DFT results

Task: estimate the PBEsol result for Ag on Co's site next to a vacancy of Co in hcp Co (space group P63/mmc) (in the lowest form on its migration path).
Answer: solute local moment 0.1 Bohr magnetons and total magnetization change on defect formation -2.9 Bohr magnetons

Task: estimate the LAK on r2SCAN geometries result for a Ga atom (bonded to 5 O; 2.77 Å from the defect) at interstitial H (charge -1; as H on metal; nearest metals In at 1.8 Å, In at 1.9 Å, Ga at 2.8 Å, Ga at 3.0 Å and Ga at 3.7 Å) in In-Ga-O in the amorphous phase (In:Ga at. ratio 3:1) (remark: such values missed their lab check; a learned potential made the glass; usually not the lowest form at this charge).
Answer: ⁷¹Ga NMR quadrupolar coupling parameter C_Q 16.9 MHz

Q: What does r2SCAN+SOC + Boltzmann transport with a constant relaxation time give for Sc3RuC4 (space group C2/m) (r2SCAN structure, axes b < c < a) (remark: the same calculation in r2SCAN missed its lab check on Hall coefficients for a constant mean free path; the mean Hall coefficient's sign depends on the scattering that is assumed; so anisotropic that a polycrystal's value can lie far from the mean)?
A: The directionally averaged low-field Hall coefficient R_0 at T = 295 K is 6.44 ×10⁻¹⁰ m³/C.

Task: estimate the PBE0-D3(BJ)/SMD//B3LYP-D4 with no outer waters and a literature proton hydration energy result for the aqueous deprotonation reaction [CeF2(H2O)6]⁺ → [CeF2(OH)(H2O)2] + H⁺ + 3 H2O (remark: the same calculation in ωB97M-V/SMD missed its lab check; the method's mean absolute error on like measurements is 4.1 log units).
Answer: −log K_a at 25 °C 10.4

Task: estimate the harmonic transition-state theory on optB88-vdW//rev-vdW-DF2 result for the CH2CHC* → CH2* + CHC* step on the Si-terminated PtSi(011) surface, indexed with b < a < c (remark: the same calculation in rev-vdW-DF2 missed its lab check on barriers).
Answer: log10 of the forward rate constant in s⁻¹ at 200 °C 0.0, log10 of the forward rate constant in s⁻¹ at 300 °C 2.6, log10 of the forward rate constant in s⁻¹ at 400 °C 4.4 and log10(k_rev/s⁻¹) at 300 °C, per site at unit coverages 6.1

Task: estimate the ωB97M-V/SMD//B3LYP-D4 result for the aqueous cleavage of the Si-N bond of Si(OH)3-NH2 (a cluster model of silicon nitride) by water (helped by H2SO4) (3 further explicit waters, etchant at 1 mol/L, its parts already together, associative path) (remark: this method missed its lab check).
Answer: Gibbs free energy of association of the separated reactants into the reactant complex at 25 °C -12.8 kJ/mol, activation free energy from the separated reactants to the first transition state (Si–O bond formation) at 25 °C -11.5 kJ/mol, Gibbs free energy of the first intermediate (adduct) relative to the separated reactants at 25 °C -30.8 kJ/mol, G(TS2) − G(separated reactants) for H transfer at 25 °C -17.2 kJ/mol, second-intermediate free energy referenced to the free reactants (adduct, 25 °C) -19.0 kJ/mol and G_rel of the 3rd TS (Si–N bond scission with H transfer, T = 25 °C, zero at isolated reactants) -3.9 kJ/mol

Task: estimate the r2SCAN+rVV10 result for polar orthorhombic (Pca21) Hf0.75Zr0.25O2 with Sc on 6.25% of the cation sites and compensating vacancies on 1.56% of the O sites (stress-free, one quasi-random Hf23Zr7Sc2O63 cell).
Answer: direction-averaged clamped-strain static permittivity 21.7, long-axis (a) static dielectric constant, strain-clamped 19.1, clamped static relative permittivity along b 22.9 and clamped static relative permittivity along the polar axis c 22.9

Q: What does PBEsol give for AuAl2 (space group No. 225) (fluorite-type structure, in tension along [111], other stresses relaxed) (remark: not checked against measurements)?
A: The engineering tensile strain at peak stress is 22.5 %.